Computed values

[ωB97M-V//ωB97X-D3(BJ)] gaseous TePh2, name: diphenyltellurium: Te 5p share of the orbital emptied by vertical ionization = 79 %, C 2p share of the orbital emptied by vertical ionization = 20 %, root-mean-square radius of the orbital emptied by vertical ionization = 2.2 Å
[ωB97M-V//ωB97X-D3(BJ)] gaseous TeMe(NEt2), name: (diethylamido)(methyl)tellurium: Te 5p share of the orbital emptied by vertical ionization = 93 %, root-mean-square radius of the orbital emptied by vertical ionization = 1.7 Å